First-principles data

| Formula | System | Functional | Remark | Result |
|---|---|---|---|---|
| Si(111) with each topmost Si atom capped by a single OH group | band of the Si-O stretch of OH bonded to Si (4 modes per cell) at the reacting site after the step O-H* + MoO2Cl2 → O-MoO2Cl* + HCl, 1.2 nm² surface cell | r2SCAN+rVV10 | an idealized termination; the product may have lower forms | ω_harm (lowest mode of the band) 804 cm^-1; harmonic frequency ω of the band's highest-frequency mode 835 cm^-1; harmonic wavenumber ν̃ probed by a surface-normal electric field 828 cm^-1; harmonic vibrational frequency (E ∥ surface) 812 cm^-1 |
| 2×1-reconstructed (001) face of Si0.5Ge0.5 otherwise covered with hydrogen | band of the symmetric Ge-H stretch of GeH3 bonded to Si (2 modes per cell) at the reacting site after the step Ge2H6(g) → GeH3* + GeH3* (at the two atoms of one dimer (bare Si and bare Si)), 2.5 nm² surface cell | r2SCAN+rVV10 | the product may have lower forms | ω_harm (lowest mode of the band) 2115 cm^-1; harmonic frequency ω of the band's highest-frequency mode 2120 cm^-1 |
| uncovered (111) face of silver | band of the umbrella of CH3 bonded to N (mixed with the antisymmetric deformation of CH3 bonded to Si; 2 modes per cell) at the reacting site after the step SiMe3(NMe2) → SiMe3* + NMe2*, 1.2 nm² surface cell | r2SCAN+rVV10 | such values missed their lab check in r2SCAN+rVV10; the product may have lower forms | ω_harm (lowest mode of the band) 1412 cm^-1; harmonic frequency ω of the band's highest-frequency mode 1437 cm^-1 |
| α-cristobalite SiO2(101) surface with 2.4 trimethylsiloxy and 2.4 OH groups per nm² | band of the antisymmetric C-H stretch of CH3 bonded to Si (5 modes per cell) at the reacting site after the step O-H* + HfCl4 → O-HfCl3* + HCl, 1.6 nm² surface cell | r2SCAN+rVV10 | such values missed their lab check in r2SCAN+rVV10; one of several forms of this termination; the product may have lower forms | ω_harm (lowest mode of the band) 3095 cm^-1; harmonic frequency ω of the band's highest-frequency mode 3132 cm^-1 |
| adsorbate-free monoclinic HfO2(-111) | band of the antisymmetric C-H stretch of CH3 bonded to N (the 2nd highest in wavenumber of 3 such; 2 modes per cell) at the reacting site after the step SiMe2(NMe2)2 → SiMe2(NMe2)* + NMe2*, 1.3 nm² surface cell | r2SCAN+rVV10 | such values missed their lab check in r2SCAN+rVV10; the product may have lower forms | ω_harm (lowest mode of the band) 3034 cm^-1; harmonic frequency ω of the band's highest-frequency mode 3056 cm^-1; harmonic wavenumber ν̃ probed by a surface-normal electric field 3040 cm^-1; harmonic vibrational frequency (E ∥ surface) 3054 cm^-1 |
| β-Si3N4(0001) with 6.0 NH2 and 6.0 NH per nm² | band of the antisymmetric N-H stretch of weakly hydrogen-bonded NH2 bonded to Si (2 modes per cell) at the reacting site after the step Ru(dmbd)(CO)3 → Ru(dmbd)(CO)2* + CO (dmbd = 2,3-dimethylbutadiene), 1.5 nm² cell | r2SCAN+rVV10 | such values missed their lab check in r2SCAN+rVV10; the product may have lower forms | ω_harm (lowest mode of the band) 3604 cm^-1; harmonic frequency ω of the band's highest-frequency mode 3631 cm^-1 |
| clean Ge(100)-p(2×2) with buckled dimers | band of the umbrella of CH3 bonded to N (2 modes per cell) at the reacting site after the step SiMe3(NMe2) → SiMe3* + NMe2*, 1.3 nm² surface cell | r2SCAN+rVV10 | the product may have lower forms | ω_harm (lowest mode of the band) 1417 cm^-1; harmonic frequency ω of the band's highest-frequency mode 1442 cm^-1 |